Calculated properties

[HSE06 on r²SCAN geometries] amorphous InGaZnO4 of low density (5.53 g/cm³), Zn atom (bonded to 4 O; 3.79 Å from the defect) at an O vacancy holding one H (charge -1; as H on metal; the missing O was bonded to 1 In, 1 Ga and 2 Zn; nearest metals Zn at 1.9 Å, Ga at 1.9 Å, In at 2.3 Å, Zn at 2.4 Å and Ga at 3.5 Å) (remark: such values missed their lab check; a learned potential made the glass; it may ionize in a larger cell; metals trap two of the electrons, and in HSE06 such forms are almost never as stable as charge +1): C_Q (e²qQ/h) of ⁶⁷Zn = 36.4 MHz